Simulation summary

GaSc6N7 [I4/mmm], at the lattice parameters of Sc6InN7; HSE06; computed band gap Eg: 1.12 eV
ScGaSeTe2 [R-3m]; HSE06; computed band gap Eg: 0.00 eV
B2PAs [P-4m2]; HSE06; computed band gap Eg: 1.81 eV
MgCd3SSe3 [R3m], -1% biaxial strain in the (0001) plane; PBEsol; computed band gap Eg: 0.82 eV